Calculated properties

Task: estimate the r²SCAN result for Al2Au4Gd3 (space group C2/m).
Answer: magnetic moment 0.00 μB/atom

Task: estimate the r²SCAN+U+rVV10 result for K3Mn2I2Cl5 (space group I4/mmm).
Answer: field gradient Vzz (Mn) -0.37 ×10²¹ V/m², field gradient's asymmetry (Mn) 0.00, quadrupole coupling size (Mn) 2.92 MHz, highest NQR line (Mn) 0.877 MHz, field gradient Vzz (I) 17.1 ×10²¹ V/m² and field gradient's asymmetry (I) 0.00

Q: What does r²SCAN+rVV10 give for C20H10N4O2 (space group P-1)?
A: The electrons per atom (filled shells, N 2p) is 3.4 and the band centre from the valence band top (filled shells, N 2p) is -4.65 eV.

Task: estimate the r²SCAN result for CoGaLa5 (space group C2/c).
Answer: site moments (Co) 0.04 μB

Task: estimate the r²SCAN result for Ir4CuAl5 (space group P4/mmm).
Answer: calculated band gap with spin-orbit coupling 0.00 eV

Task: estimate the r²SCAN result for AgF8Li2Rh (space group Cmmm).
Answer: mean spins with what they induce (Ag) 1 μB and mean spins with what they induce (Rh) 1 μB

Q: What does r²SCAN give for VWZr (space group Imma) (remark: metallic, and in good metals electrons carry most of the heat)?
A: The electronic thermal conductivity by Wiedemann Franz at 300 K is 21 W/(m K), the bulk over shear modulus is 3.56, the longitudinal sound speed is 4.84 km/s, the transverse sound speed is 2.19 km/s, the mean sound speed is 2.47 km/s, the Debye temperature is 283 K and the minimum lattice thermal conductivity is 0.76 W/(m K).

Task: estimate the r²SCAN result for Mn5Nb4W (space group P4/mmm).
Answer: nearest neighbours (W–Mn) 2.59 Å and nearest neighbours (Nb–Mn) 2.62 Å